Simulation summary

compound & system & functional & remark & result \\
\hline
oxygen vacancy (V_O) with adjacent lanthanum-for-hafnium substitution (2 La for 2 Hf) near the interface of amorphous In2O3 with amorphous HfO2 & 0.0 Å into the amorphous HfO2 from interface 1 & r²SCAN & one site in one model; a lower structure may be missing; the defect moves or rebonds away from this site; not checked against measurements & passivation reaction energy (negative if exothermic) exchanging atoms with double hcp La and hcp Hf (Fermi level at mid-gap of amorphous In2O3) 3.39 eV \\
oxygen vacancy (V_O) with adjacent lanthanum-for-hafnium substitution (2 La for 2 Hf) near the interface of amorphous InGaZnO4 with amorphous HfO2 & 0.0 Å into the amorphous HfO2 from interface 1 & HISS & one site in one model; includes a wider rearrangement of the stack; a lower structure may be missing; a hybrid's energy for a metal is a doubtful reference; not checked against measurements & passivation reaction energy (negative if exothermic) exchanging atoms with double hcp La and hcp Hf (Fermi level at mid-gap of amorphous InGaZnO4) 4.60 eV \\
O vacancy with 2 La in place of 2 Hf beside it near the interface of monoclinic HfO2(001) on amorphous SiO2 & 0.7 Å into the monoclinic HfO2 from interface 1 & r²SCAN & one site in one model; not checked against measurements & passivation reaction energy (negative if exothermic) exchanging atoms with double hcp La and hcp Hf (Fermi level at mid-gap of monoclinic HfO2) -0.50 eV \\
oxygen vacancy (V_O) with adjacent lanthanum-for-hafnium substitution (2 La for 2 Hf) near the interface of amorphous InGa3Zn2O8 with amorphous HfO2 & 0.2 Å into the amorphous HfO2 from interface 1 & r²SCAN & one site in one model; includes a wider rearrangement of the stack; a lower structure may be missing; not checked against measurements & passivation reaction energy (negative if exothermic) exchanging atoms with double hcp La and hcp Hf (Fermi level at mid-gap of amorphous InGa3Zn2O8) 3.18 eV \\